First-principles data

crystal & space group & case & theory & remark & result \\
\hline
2H-AlN & - & vacancy-Ge pair (VN–GeAl), in its lowest form at each charge & r2SCAN meta-GGA & not checked against measurements & lowest principal value of the elastic dipole (positive if it expands the crystal) (charge +1, Fermi level at the valence band top) -4.7 eV; middle principal value of the elastic dipole (positive if it expands the crystal) (charge +1, Fermi level at the valence band top) 0.8 eV; highest principal value of the elastic dipole (positive if it expands the crystal) (charge +1, Fermi level at the valence band top) 7.7 eV \\
Si-I & - & substitutional Tl dopant (TlSi), in its lowest form at each charge & DD-r2SCAN & - & lowest principal value of the elastic dipole (positive if it expands the crystal) (charge 0) 2.7 eV; middle principal value of the elastic dipole (positive if it expands the crystal) (charge 0) 10.2 eV; highest principal value of the elastic dipole (positive if it expands the crystal) (charge 0) 10.2 eV \\
HfO2 & Pca21 & Si on Hf's site next to Si on Hf's site, in its lowest form at each charge & HSE06 hybrid DFT & not checked against measurements & lowest principal value of the elastic dipole (positive if it expands the crystal) (charge -2, Fermi level at the valence band top) 11.3 eV; middle principal value of the elastic dipole (positive if it expands the crystal) (charge -2, Fermi level at the valence band top) 14.7 eV; highest principal value of the elastic dipole (positive if it expands the crystal) (charge -2, Fermi level at the valence band top) 16.6 eV \\
wurtzite ZnO & P6$_3$mc, no. 186 & Li interstitial ($\mathrm{Li_{i}}$), in the lowest form on its migration path & DFT (PBEsol) & a rival form or path lies close; not checked against measurements & lowest principal value of the elastic dipole (positive if it expands the crystal) (charge +1, Fermi level at the valence band top) 5.0 eV; middle principal value of the elastic dipole (positive if it expands the crystal) (charge +1, Fermi level at the valence band top) 6.2 eV; highest principal value of the elastic dipole (positive if it expands the crystal) (charge +1, Fermi level at the valence band top) 6.2 eV \\
α-quartz SiO$_2$ & - & Ag substituting for Si (AgSi), in its lowest form at each charge & HSEsol & depends on the cell's size; not checked against measurements & lowest principal value of the elastic dipole (positive if it expands the crystal) (charge -1, Fermi level at the valence band top) 1.7 eV; middle principal value of the elastic dipole (positive if it expands the crystal) (charge -1, Fermi level at the valence band top) 1.8 eV; highest principal value of the elastic dipole (positive if it expands the crystal) (charge -1, Fermi level at the valence band top) 16.2 eV \\
zincblende GaAs & - & H interstitial ($\mathrm{H_{i}}$), in its lowest form at each charge & HSE06 hybrid DFT & - & lowest principal value of the elastic dipole (positive if it expands the crystal) (charge -1, Fermi level at the valence band top) 0.8 eV; middle principal value of the elastic dipole (positive if it expands the crystal) (charge -1, Fermi level at the valence band top) 1.7 eV; highest principal value of the elastic dipole (positive if it expands the crystal) (charge -1, Fermi level at the valence band top) 1.7 eV \\
α-MoSi$_2$ & I4/mmm, no. 139 & Sn substituting for Si (SnSi) & RPBE & not checked against measurements & lowest principal value of the elastic dipole (positive if it expands the crystal) 11.2 eV; middle principal value of the elastic dipole (positive if it expands the crystal) 11.2 eV; highest principal value of the elastic dipole (positive if it expands the crystal) 14.7 eV \\
bixbyite In$_2$O$_3$ & - & Fe substituting for In (FeIn), in its lowest form at each charge & r2SCAN meta-GGA & the supercell may bias an open shell's anisotropy; not checked against measurements & lowest principal value of the elastic dipole (positive if it expands the crystal) (charge 0) -7.6 eV; middle principal value of the elastic dipole (positive if it expands the crystal) (charge 0) -7.4 eV; highest principal value of the elastic dipole (positive if it expands the crystal) (charge 0) -6.8 eV \\
zincblende SiGe & - & H interstitial ($\mathrm{H_{i}}$), an ordered alloy, in its lowest form at each charge & r2SCAN meta-GGA & not checked against measurements & lowest principal value of the elastic dipole (positive if it expands the crystal) (charge +1, Fermi level at the valence band top) 4.2 eV; middle principal value of the elastic dipole (positive if it expands the crystal) (charge +1, Fermi level at the valence band top) 4.2 eV; highest principal value of the elastic dipole (positive if it expands the crystal) (charge +1, Fermi level at the valence band top) 8.7 eV \\
B1 MgO & - & vacancy-vacancy pair (VO–VO), in its lowest form at each charge & DD-r2SCAN & the pair may not be bound; a doubtful electronic state; not checked against measurements & lowest principal value of the elastic dipole (positive if it expands the crystal) (charge +2, Fermi level at the valence band top) 6.7 eV; middle principal value of the elastic dipole (positive if it expands the crystal) (charge +2, Fermi level at the valence band top) 7.3 eV; highest principal value of the elastic dipole (positive if it expands the crystal) (charge +2, Fermi level at the valence band top) 7.9 eV \\
C54-TiSi$_2$ & - & Ta substituting for Ti (TaTi) & RPBE & not checked against measurements & lowest principal value of the elastic dipole (positive if it expands the crystal) 0.6 eV; middle principal value of the elastic dipole (positive if it expands the crystal) 0.8 eV; highest principal value of the elastic dipole (positive if it expands the crystal) 1.3 eV \\
HfSiO4 & I41/amd & N on O's site, in its lowest form at each charge & DD-r2SCAN & not checked against measurements & lowest principal value of the elastic dipole (positive if it expands the crystal) (charge -1, Fermi level at the valence band top) 3.6 eV; middle principal value of the elastic dipole (positive if it expands the crystal) (charge -1, Fermi level at the valence band top) 4.3 eV; highest principal value of the elastic dipole (positive if it expands the crystal) (charge -1, Fermi level at the valence band top) 7.7 eV \\
monoclinic Ga$_2$O$_3$ & - & Hf substituting for Ga (HfGa), in its lowest form at each charge & HSE06 hybrid DFT & not checked against measurements & lowest principal value of the elastic dipole (positive if it expands the crystal) (charge +1, Fermi level at the valence band top) 7.9 eV; middle principal value of the elastic dipole (positive if it expands the crystal) (charge +1, Fermi level at the valence band top) 9.3 eV; highest principal value of the elastic dipole (positive if it expands the crystal) (charge +1, Fermi level at the valence band top) 10.3 eV \\
α-GaN & - & P-B pair (PN–BGa), in its lowest form at each charge & DD-r2SCAN & not checked against measurements & lowest principal value of the elastic dipole (positive if it expands the crystal) (charge 0) -0.5 eV; middle principal value of the elastic dipole (positive if it expands the crystal) (charge 0) 0.9 eV; highest principal value of the elastic dipole (positive if it expands the crystal) (charge 0) 5.7 eV \\
sapphire (Al$_2$O$_3$) & - & Co substituting for Al (CoAl), in its lowest form at each charge & HSE06 hybrid DFT & the supercell may bias an open shell's anisotropy; not checked against measurements & lowest principal value of the elastic dipole (positive if it expands the crystal) (charge -1, Fermi level at the valence band top) 2.9 eV; middle principal value of the elastic dipole (positive if it expands the crystal) (charge -1, Fermi level at the valence band top) 12.8 eV; highest principal value of the elastic dipole (positive if it expands the crystal) (charge -1, Fermi level at the valence band top) 12.8 eV \\
cubic diamond (C) & - & H-N pair ($\mathrm{H_{i}}$–$\mathrm{N_{C}}$), in its lowest form at each charge & HSE06 hybrid DFT & - & lowest principal value of the elastic dipole (positive if it expands the crystal) (charge +1, Fermi level at the valence band top) 2.1 eV; middle principal value of the elastic dipole (positive if it expands the crystal) (charge +1, Fermi level at the valence band top) 2.1 eV; highest principal value of the elastic dipole (positive if it expands the crystal) (charge +1, Fermi level at the valence band top) 35.1 eV \\
Au & Fm$\bar{3}$m, no. 225 & vacancy-Cu pair (VAu–CuAu), in the lowest form on its migration path & RPBE & a rival form or path lies close; the same calculation in PBEsol missed its lab check & lowest principal value of the elastic dipole (positive if it expands the crystal) -9.9 eV; middle principal value of the elastic dipole (positive if it expands the crystal) -9.8 eV; highest principal value of the elastic dipole (positive if it expands the crystal) -9.8 eV \\
4H-SiC & - & vacancy-Bi pair (VSi–BiSi), in the lowest form on its migration path & r2SCAN meta-GGA & a rival form or path lies close; the supercell may bias an open shell's anisotropy; not checked against measurements & lowest principal value of the elastic dipole (positive if it expands the crystal) (charge -2, Fermi level at the valence band top) -6.5 eV; middle principal value of the elastic dipole (positive if it expands the crystal) (charge -2, Fermi level at the valence band top) 13.7 eV; highest principal value of the elastic dipole (positive if it expands the crystal) (charge -2, Fermi level at the valence band top) 19.7 eV \\
B20 CoSi & P213 & Zr on Co's site & r2SCAN meta-GGA & not checked against measurements & lowest principal value of the elastic dipole (positive if it expands the crystal) 24.7 eV; middle principal value of the elastic dipole (positive if it expands the crystal) 24.7 eV; highest principal value of the elastic dipole (positive if it expands the crystal) 33.1 eV \\
hexagonal La2O3 & P-3m1 & Si on La's site next to a vacancy of O, in its lowest form at each charge & r2SCAN meta-GGA & not checked against measurements & lowest principal value of the elastic dipole (positive if it expands the crystal) (charge +3, Fermi level at the valence band top) -13.6 eV; middle principal value of the elastic dipole (positive if it expands the crystal) (charge +3, Fermi level at the valence band top) -8.6 eV; highest principal value of the elastic dipole (positive if it expands the crystal) (charge +3, Fermi level at the valence band top) 8.6 eV \\
InGaZnO4 & P2/m & F on O's site next to Li on Zn's site, with its cations ordered, in its lowest form at each charge & r2SCAN meta-GGA & not checked against measurements & lowest principal value of the elastic dipole (positive if it expands the crystal) (charge 0) -3.5 eV; middle principal value of the elastic dipole (positive if it expands the crystal) (charge 0) -0.7 eV; highest principal value of the elastic dipole (positive if it expands the crystal) (charge 0) -0.5 eV \\
m-ZrO$_2$ & - & Nb substituting for Zr (NbZr), in its lowest form at each charge & HSE06 hybrid DFT & the supercell may bias an open shell's anisotropy; not checked against measurements & lowest principal value of the elastic dipole (positive if it expands the crystal) (charge -1, Fermi level at the valence band top) -2.2 eV; middle principal value of the elastic dipole (positive if it expands the crystal) (charge -1, Fermi level at the valence band top) 0.0 eV; highest principal value of the elastic dipole (positive if it expands the crystal) (charge -1, Fermi level at the valence band top) 4.2 eV \\
zincblende GaP & - & Cu substituting for Ga (CuGa), in its lowest form at each charge & HSE06 hybrid DFT & not checked against measurements & lowest principal value of the elastic dipole (positive if it expands the crystal) (charge -1, Fermi level at the valence band top) -6.1 eV; middle principal value of the elastic dipole (positive if it expands the crystal) (charge -1, Fermi level at the valence band top) -0.9 eV; highest principal value of the elastic dipole (positive if it expands the crystal) (charge -1, Fermi level at the valence band top) -0.9 eV \\
BN & F$\bar{4}$3m, no. 216 & H-vacancy pair ($\mathrm{H_{i}}$–$\mathrm{v_{B}}$), in its lowest form at each charge & HSE06 hybrid DFT & not checked against measurements & lowest principal value of the elastic dipole (positive if it expands the crystal) (charge -1, Fermi level at the valence band top) 2.6 eV; middle principal value of the elastic dipole (positive if it expands the crystal) (charge -1, Fermi level at the valence band top) 5.4 eV; highest principal value of the elastic dipole (positive if it expands the crystal) (charge -1, Fermi level at the valence band top) 9.6 eV \\
rutile GeO$_2$ & P4$_2$/mnm, no. 136 & Na interstitial ($\mathrm{Na_{i}}$), in the lowest form on its migration path & HSE06 hybrid DFT & not checked against measurements & lowest principal value of the elastic dipole (positive if it expands the crystal) (charge +1, Fermi level at the valence band top) 6.9 eV; middle principal value of the elastic dipole (positive if it expands the crystal) (charge +1, Fermi level at the valence band top) 18.5 eV; highest principal value of the elastic dipole (positive if it expands the crystal) (charge +1, Fermi level at the valence band top) 27.5 eV \\
wurtzite BeO & - & H interstitial ($\mathrm{H_{i}}$), in the lowest form on its migration path & DFT (PBEsol) & a rival form or path lies close; not checked against measurements & lowest principal value of the elastic dipole (positive if it expands the crystal) (charge +1, Fermi level at the valence band top) 3.1 eV; middle principal value of the elastic dipole (positive if it expands the crystal) (charge +1, Fermi level at the valence band top) 3.1 eV; highest principal value of the elastic dipole (positive if it expands the crystal) (charge +1, Fermi level at the valence band top) 12.7 eV \\
fluorite-type CoSi$_2$ & Fm$\bar{3}$m, no. 225 & Re substituting for Co (ReCo) & DFT (PBEsol) & not checked against measurements & lowest principal value of the elastic dipole (positive if it expands the crystal) 6.3 eV; middle principal value of the elastic dipole (positive if it expands the crystal) 13.6 eV; highest principal value of the elastic dipole (positive if it expands the crystal) 14.8 eV \\
sphalerite ZnTe & - & H interstitial ($\mathrm{H_{i}}$), in the lowest form on its migration path & DFT (PBEsol) & a rival form or path lies close; not checked against measurements & lowest principal value of the elastic dipole (positive if it expands the crystal) (charge -1, Fermi level at the valence band top) -0.8 eV; middle principal value of the elastic dipole (positive if it expands the crystal) (charge -1, Fermi level at the valence band top) 0.7 eV; highest principal value of the elastic dipole (positive if it expands the crystal) (charge -1, Fermi level at the valence band top) 1.4 eV \\
HfZrO$_4$ & Pc, no. 7 & Sc substituting for Hf (ScHf), an ordered alloy, in its lowest form at each charge & DD-r2SCAN & not checked against measurements & lowest principal value of the elastic dipole (positive if it expands the crystal) (charge -1, Fermi level at the valence band top) -1.1 eV; middle principal value of the elastic dipole (positive if it expands the crystal) (charge -1, Fermi level at the valence band top) 2.5 eV; highest principal value of the elastic dipole (positive if it expands the crystal) (charge -1, Fermi level at the valence band top) 3.0 eV \\
sinoite (Si$_2$N$_2$O) & - & Zn interstitial ($\mathrm{Zn_{i}}$), in the lowest form on its migration path & DFT (PBEsol) & not checked against measurements & lowest principal value of the elastic dipole (positive if it expands the crystal) (charge 0) 7.6 eV; middle principal value of the elastic dipole (positive if it expands the crystal) (charge 0) 8.8 eV; highest principal value of the elastic dipole (positive if it expands the crystal) (charge 0) 10.9 eV \\
Ta & Im-3m & Au on Ta's site next to a vacancy of Ta, in the lowest form on its migration path & DFT (PBEsol) & this method missed its lab check & lowest principal value of the elastic dipole (positive if it expands the crystal) -12.6 eV; middle principal value of the elastic dipole (positive if it expands the crystal) -12.6 eV; highest principal value of the elastic dipole (positive if it expands the crystal) -11.4 eV \\
hcp Co & P6$_3$/mmc, no. 194 & substitutional Pd dopant (PdCo) & DFT (PBEsol) & the same calculation in RPBE missed its lab check & lowest principal value of the elastic dipole (positive if it expands the crystal) 7.3 eV; middle principal value of the elastic dipole (positive if it expands the crystal) 7.8 eV; highest principal value of the elastic dipole (positive if it expands the crystal) 7.8 eV \\